DFT results

At the DFT-PBEsol level, MgGe2Sn2O5 [No. 8] (in the unit cell of MgCd2Sn2O5) shows an average nearest-neighbor distance ⟨dNN⟩ of 1.990 Å and an avg. 1NN shell distance (Ge site) of 2.179 Å.

According to GFN1-xTB (tight binding), B6As5Sb [No. 8] (under biaxial strain of +1% in the (001) plane) has a theoretical band gap of 0.98 eV.

According to r²SCAN+rVV10, Sn2VMo2Se10 [No. 164] has a near-Fermi-level density of states (DOS, window half-width ≈ 0.4 eV) of 0.477 states/eV per atom, a spin polarization near EF of 25.96 % and a maximum atom-resolved spin moment of 1.576 Bohr magnetons.

According to hybrid DFT (HSE06), V7Ir [No. 229] has a V/N of 13.0 Å³ per atom.

At the r²SCANh level, BaLaBiZrO6 [R3] shows an absorption edge at α = 10 μm⁻¹ of 5.039 eV, a reflectance R at λ = 589 nm of 12.96 %, a refractive index at a wavelength of 589 nm of 2.125, an extinction coefficient at 589 nm of 0.000, a refractive index at a wavelength of 193 nm of 2.970 and an extinction coefficient at 193 nm of 0.929.

At the DFT (r2SCAN) level, NaLaTi2O6 (sodium lanthanum titanate) [No. 123] shows a formation energy of -3.38 eV atom⁻¹.

According to r²SCAN+D3(BJ), MoTaS2Se2 [P-6m2] (+0.8% biaxial strain in the (0001) plane) has a near-Fermi-level density of states (DOS, window half-width ≈ 0.2 eV) of 0.455 states/eV per atom.

According to BEEF-vdW, MnFeCo20Ni2 [No. 38] (remark: doubtful: it includes the strain energy of another functional's geometry) has a formation energy of 0.06 eV atom⁻¹.